DFT results

At the r²SCAN level, the V-Pd-Cd compound VPd6Cd (space group P4/mmm) shows an average volume per atom of 15.1 A^3/atom.